| Formula | Space group | Theory | Result |
|---|---|---|---|
| Lu2O2S | P-3m1 | DFT-r2SCAN | m* of holes parallel to the (001) plane 0.69 m_e; hole mass parallel to the c-axis 7.3 m_e |
| KCu2IBrCl | P21/m | r2SCAN+rVV10 | effective mass of electrons 0.40 m_e |